{"formula": "homogeneous gas reaction ZrF4 + SiCl3 → ZrF3 + SiCl3F (abstraction route)", "xc": "ωB97X-D3(BJ)", "Hirshfeld charge on the Zr in the first product [e]": 0.85, "Si-F distance (new bond in the second product) [Å]": 1.58, "Si-F Mayer bond order (new bond in the second product)": 1.18, "Hirshfeld charge on the Si in the second product [e]": 0.42}